## threefold-coordinated Si atom with one dangling bond and three O neighbours, near the interface between SiO2 and Si0.5Ge0.5(001) strained to the Si lattice, 3.6 Å into the amorphous SiO2 from interface 2, total charge 0, reaction: Si-H + H2O → Si-OH + H2
RPBE results
remark: one path at one site in one model; an end point may not be fully relaxed; not checked against measurements
relative energy of the initial configuration (zero: neutral passivated defect alone + gaseous H2O): 0.27 eV
ΔETS relative to a lone neutral passivated DB and H2O gas: 1.67 eV